Computed values

HSE06 with spin–orbit coupling gives the AlGaN (Al content 75%)/AlGaN (Al content 25%) heterojunction on a (10−10) Al$_{0.9375}$Ga$_{0.0625}$N substrate (remark: this method failed a lab check: barrier for holes) a valence band step from Al$_{0.25}$Ga$_{0.75}$N to Al$_{0.75}$Ga$_{0.25}$N of -0.452 eV. a dielectric-dependent hybrid with spin–orbit coupling gives KTa0.5Sb0.5O3/Sr0.5Pb0.5TiO3 on CaZr0.75Ti0.25O3(001) a valence band step from Sr$_{0.5}$Pb$_{0.5}$TiO$_3$ to KTa$_{0.5}$Sb$_{0.5}$O$_3$ of -1.49 eV, a calculated E$_g$(KTa$_{0.5}$Sb$_{0.5}$O$_3$) of 5.15 eV and a calculated E$_g$(Sr$_{0.5}$Pb$_{0.5}$TiO$_3$) of 2.69 eV. HSE06 with spin–orbit coupling gives the AlPSb (Sb content 75%)/HgMgSe (Hg content 31.25%) heterojunction on a (110) AlP$_{0.25}$Sb$_{0.75}$ substrate a valence band step from Hg$_{0.3125}$Mg$_{0.6875}$Se to AlP$_{0.25}$Sb$_{0.75}$ of 1.34 eV, a calculated E$_g$(AlP$_{0.25}$Sb$_{0.75}$) of 1.37 eV and a calculated E$_g$(Hg$_{0.3125}$Mg$_{0.6875}$Se) of 1.92 eV. a dielectric-dependent hybrid with spin–orbit coupling predicts that the LaInO$_3$/BaZrO$_3$ heterojunction on a (001) LaInO$_3$ substrate has a valence band step from BaZrO$_3$ to LaInO$_3$ of 0.489 eV, a calculated E$_g$(LaInO$_3$) of 4.78 eV and a calculated E$_g$(BaZrO$_3$) of 5.27 eV. a dielectric-dependent hybrid with spin–orbit coupling gives the LaGa$_{0.25}$Sc$_{0.75}$O$_3$/BiLuO$_3$ heterojunction on a (001) PrScO$_3$ substrate a valence band step from BiLuO$_3$ to LaGa$_{0.25}$Sc$_{0.75}$O$_3$ of -1.10 eV, a calculated E$_g$(LaGa$_{0.25}$Sc$_{0.75}$O$_3$) of 6.37 eV and a calculated E$_g$(BiLuO$_3$) of 3.55 eV. HSE06 with spin–orbit coupling gives the ZnO/Mg$_{0.125}$Cd$_{0.1875}$Zn$_{0.6875}$O heterojunction on a (10−10) ZnO substrate (remark: this method failed a lab check: barrier for holes) a valence band step from Mg$_{0.125}$Cd$_{0.1875}$Zn$_{0.6875}$O to ZnO of 0.0501 eV. HSE06 with spin–orbit coupling predicts that the AlGaN (Al content 12.5%)/AlGaN (Al content 37.5%) heterojunction on a (0001) AlN substrate (remark: this method failed a lab check: barrier for holes) has a valence band step from Al$_{0.375}$Ga$_{0.625}$N to Al$_{0.125}$Ga$_{0.875}$N of 0.237 eV. a dielectric-dependent hybrid with spin–orbit coupling gives K0.5Ag0.5SbO3/KTaO3 on K0.5Ag0.5SbO3(001) a valence band step from KTaO$_3$ to K$_{0.5}$Ag$_{0.5}$SbO$_3$ of 0.636 eV, a calculated E$_g$(K$_{0.5}$Ag$_{0.5}$SbO$_3$) of 1.13 eV and a calculated E$_g$(KTaO$_3$) of 3.83 eV. a dielectric-dependent hybrid with spin–orbit coupling predicts that the K$_{0.5}$Na$_{0.5}$TaO$_3$/Ba$_{0.5}$Sr$_{0.5}$TiO$_3$ heterojunction on a (001) K$_{0.5}$Ag$_{0.5}$NbO$_3$ substrate has a valence band step from Ba$_{0.5}$Sr$_{0.5}$TiO$_3$ to K$_{0.5}$Na$_{0.5}$TaO$_3$ of -0.433 eV, a calculated E$_g$(K$_{0.5}$Na$_{0.5}$TaO$_3$) of 3.91 eV and a calculated E$_g$(Ba$_{0.5}$Sr$_{0.5}$TiO$_3$) of 3.27 eV. a dielectric-dependent hybrid with spin–orbit coupling predicts that the β-AlGaO$_3$/β-Al$_{0.75}$In$_{0.25}$GaO$_3$ heterojunction on a (−201) β-Ga$_2$O$_3$ substrate (remark: this method failed a lab check: barrier for holes) has a valence band step from β-Al$_{0.75}$In$_{0.25}$GaO$_3$ to β-AlGaO$_3$ of -0.238 eV. a dielectric-dependent hybrid with spin–orbit coupling predicts that the Ba$_{0.5}$Pb$_{0.5}$SnO$_3$/Sr$_{0.5}$Pb$_{0.5}$HfO$_3$ heterojunction on a (001) KTa$_{0.75}$Nb$_{0.25}$O$_3$ substrate has a valence band step from Sr$_{0.5}$Pb$_{0.5}$HfO$_3$ to Ba$_{0.5}$Pb$_{0.5}$SnO$_3$ of -0.529 eV, a calculated E$_g$(Ba$_{0.5}$Pb$_{0.5}$SnO$_3$) of 3.16 eV and a calculated E$_g$(Sr$_{0.5}$Pb$_{0.5}$HfO$_3$) of 3.88 eV. HSE06 with spin–orbit coupling gives the MgS$_{0.5}$Se$_{0.25}$Te$_{0.25}$/InP heterojunction on a (110) InP substrate a valence band step from InP to MgS$_{0.5}$Se$_{0.25}$Te$_{0.25}$ of -0.812 eV, a calculated E$_g$(MgS$_{0.5}$Se$_{0.25}$Te$_{0.25}$) of 3.06 eV and a calculated E$_g$(InP) of 1.38 eV. HSE06 with spin–orbit coupling gives GaN/In0.125Ga0.875N on GaN(0001) (remark: this method failed a lab check: barrier for holes) a valence band step from In$_{0.125}$Ga$_{0.875}$N to GaN of -0.138 eV. a dielectric-dependent hybrid with spin–orbit coupling gives β-AlGaO3/β-Al0.75Ga1.25O3 on β-AlGaO3(001) (remark: this method failed a lab check: barrier for holes) a valence band step from β-Al$_{0.75}$Ga$_{1.25}$O$_3$ to β-AlGaO$_3$ of -0.0741 eV. a dielectric-dependent hybrid with spin–orbit coupling predicts that the β-(Al$_{0.125}$Ga$_{0.875}$)$_2$O$_3$/β-(In$_{0.125}$Ga$_{0.875}$)$_2$O$_3$ heterojunction on a (010) β-Ga$_2$O$_3$ substrate (remark: this method failed a lab check: barrier for holes) has a valence band step from β-(In0.125Ga0.875)2O3 to β-(Al0.125Ga0.875)2O3 of 0.0647 eV. HSE06 with spin–orbit coupling predicts that the Cd$_{0.125}$Mg$_{0.875}$S$_{0.625}$Se$_{0.375}$/In$_{0.625}$Al$_{0.375}$As$_{0.5625}$P$_{0.4375}$ heterojunction on a (110) InP substrate has a valence band step from In$_{0.625}$Al$_{0.375}$As$_{0.5625}$P$_{0.4375}$ to Cd$_{0.125}$Mg$_{0.875}$S$_{0.625}$Se$_{0.375}$ of -1.60 eV, a calculated E$_g$(Cd$_{0.125}$Mg$_{0.875}$S$_{0.625}$Se$_{0.375}$) of 3.33 eV and a calculated E$_g$(In$_{0.625}$Al$_{0.375}$As$_{0.5625}$P$_{0.4375}$) of 1.47 eV. a dielectric-dependent hybrid with spin–orbit coupling predicts that the β-Ga$_2$O$_3$/β-(In$_{0.125}$Ga$_{0.875}$)$_2$O$_3$ heterojunction on a (−201) β-Ga$_2$O$_3$ substrate (remark: this method failed a lab check: barrier for holes) has a valence band step from β-(In0.125Ga0.875)2O3 to β-Ga2O3 of -0.145 eV. HSE06 with spin–orbit coupling gives the AlGaAs (Al content 43.75%)/Zn$_{0.6875}$Mg$_{0.3125}$S$_{0.5625}$Se$_{0.4375}$ heterojunction on a (110) Ge substrate a valence band step from Zn$_{0.6875}$Mg$_{0.3125}$S$_{0.5625}$Se$_{0.4375}$ to Al$_{0.4375}$Ga$_{0.5625}$As of 1.34 eV, a calculated E$_g$(Al$_{0.4375}$Ga$_{0.5625}$As) of 1.92 eV and a calculated E$_g$(Zn$_{0.6875}$Mg$_{0.3125}$S$_{0.5625}$Se$_{0.4375}$) of 2.92 eV. HSE06 with spin–orbit coupling predicts that the InAlN (In content 6.25%)/AlGaN (Al content 81.25%) heterojunction on a (0001) AlN substrate (remark: this method failed a lab check: barrier for holes) has a valence band step from Al$_{0.8125}$Ga$_{0.1875}$N to In$_{0.0625}$Al$_{0.9375}$N of 0.114 eV. a dielectric-dependent hybrid with spin–orbit coupling predicts that the LaScO$_3$/SrHfO$_3$ heterojunction on a (001) KNbO$_3$ substrate has a valence band step from SrHfO$_3$ to LaScO$_3$ of 0.541 eV, a calculated E$_g$(LaScO$_3$) of 6.20 eV and a calculated E$_g$(SrHfO$_3$) of 6.32 eV. HSE06 with spin–orbit coupling predicts that the Ge/AlGaAs (Al content 75%) heterojunction on a (110) Ge substrate has a valence band step from Al$_{0.75}$Ga$_{0.25}$As to Ge of 1.09 eV, a calculated E$_g$(Ge) of 0.716 eV and a calculated E$_g$(Al$_{0.75}$Ga$_{0.25}$As) of 1.95 eV. HSE06 with spin–orbit coupling gives Si0.65625Ge0.21875Sn0.125/Ge on Si0.65625Ge0.21875Sn0.125(001) a valence band step from Ge to Si$_{0.65625}$Ge$_{0.21875}$Sn$_{0.125}$ of -0.374 eV, a calculated E$_g$(Si$_{0.65625}$Ge$_{0.21875}$Sn$_{0.125}$) of 0.797 eV and a calculated E$_g$(Ge) of 0.710 eV. HSE06 with spin–orbit coupling predicts that Mg0.0625Cd0.0625Zn0.875O/ZnO on ZnO(10−10) (remark: this method failed a lab check: barrier for holes) has a valence band step from ZnO to Mg$_{0.0625}$Cd$_{0.0625}$Zn$_{0.875}$O of -0.0382 eV. a dielectric-dependent hybrid with spin–orbit coupling gives β-Al0.5Ga1.5O3/β-Al0.75Ga1.25O3 on β-Ga2O3(−201) (remark: this method failed a lab check: barrier for holes) a valence band step from β-Al$_{0.75}$Ga$_{1.25}$O$_3$ to β-Al$_{0.5}$Ga$_{1.5}$O$_3$ of 0.0866 eV.